| compound | symmetry | case | functional | remark | result |
|---|---|---|---|---|---|
| CdMn$_2$O$_6$Ti | R3, No. 146 | - | N12-SX | doubtful | conduction-band effective mass 3.03 m_e |
| CSiTa$_2$ | P6$_3$/mmc, No. 194 | - | DFT-PBEsol | - | electron-phonon resistivity at 300 K 15.4 μΩ cm |
| ScAlO$_3$ (scandium orthoaluminate) | Pmn2$_1$, No. 31 | - | DFT-HSE06 | - | theoretical band gap 5.08 eV |
| AgInMnZn | P4mm, No. 99 | -0.75% uniaxial strain parallel to [110] | PET-OMat-S (machine-learned potential) | doubtful: it relaxed to a cell whose proportions differ from the given one's by over 8% | V/N 16.9 Å3/atom |
| CoGeRe | P6$_3$/mmc, No. 194 | - | HISS | - | average DOS within approximately ±0.2 eV of the Fermi level 0.875 states/eV per atom |
| TiNb3 | P4/mmm | - | DFT-PBEsol | without LO-TO splitting | top zone-centre optical mode 227 cm⁻¹ |
| Pb2CdI6 | P-31m | at 1.5 GPa | HSE06+D3 | - | minimum optical phonon frequency ω$_{min}$ at the Γ point (imaginary modes negative) 12.93 cm⁻¹ |
| CaPbSSe | R3m, No. 160 | - | DFT-PBEsol | - | bulk modulus B$_0$ 56 GPa |